Crystal, Space group, Functional, Result
V2MnCoIr2Al2, P-4m2, DFT (r2SCAN), total DOS at the Fermi energy calculated with SOC 0.51 per eV per atom; cohesion energy calculated with SO coupling 5.26 eV atom⁻¹
Fe2Pd3Pt, Cmmm, DFT (r2SCAN), reflectance at 450 nm 63 %; reflectance at 550 nm 63 %; reflectance at 633 nm 63 %; reflectance at 650 nm 64 %
CuMg14ZnO16, Pmmm, hybrid DFT (HSE06), maximum magnitude of the atomic-sphere moment μ(Cu) 0.74 μB
YbCu2Mo3O12, P21/m, r2SCAN+U, unscreened plasma frequency 0.27 eV; Fermi-surface rms average of vF 0.34 ×10⁵ m/s; bulk resistivity × electron mean free path 254 ×10⁻¹⁶ Ω m²; minimum plasma energy ħω_p 0.16 eV; largest principal value of ωp 0.32 eV; resistivity × MFP along the best axis 194 ×10⁻¹⁶ Ω m²